DFT results

| Crystal | Space group | System | Method | Remark | Result |
|---|---|---|---|---|---|
| Ti3VSi2N2 | P-3m1, trigonal | - | r²SCAN | - | V/N 12.0 Å³/atom |
| WTiMo2O8 | Cm, monoclinic | - | r²SCAN | - | average first-shell bond length around the Mo site 2.020 Å |
| HfMnCoPt | Pmmm, orthorhombic | - | LDA | - | magnetization M 0.87 μ_B/atom |
| AgPS | Pnma | at 1.5 GPa | PBEsol | - | electronic DOS in a window of about ±0.4 eV centered on the Fermi energy 0.067 states/eV per atom |
| Na2PbSnO4 | P-6m2 | - | MACE-MPA-0 (machine-learned potential) | - | formation energy from the elements -1.48 eV atom⁻¹ |
| lithium tetracyanoborate | P-43m, cubic | - | WC | doubtful | orientationally averaged effective hole mass (harmonic average) 3.362 m_e |
| carbon disulfide | P42/mnm, tetragonal | P = 2 GPa | HSE06+BSE | - | Eb (lowest direct exciton) 1.609 eV; EX (lowest bright state) 2.055 eV |
| WPt2S4Se2 | P3m1, trigonal | - | r2SCAN+rVV10 | - | 589 nm reflectivity 39.10 %; n at 589 nm 3.464; extinction coefficient at 589 nm 1.681; n at 193 nm 2.258; extinction coefficient at 193 nm 1.711 |